Calculated properties

DD-RSH-CAM with spin-orbit coupling run on Bi₄MgO₉ in #13 finished: theoretical band gap = 3.13 eV